r²SCAN predicts that Sc4BiS2 (Cmcm) has an imaginary dielectric function ε2 (interband only) at 3 eV of 8.3 and an imaginary dielectric function ε2 (interband only) at 5 eV of 8.0.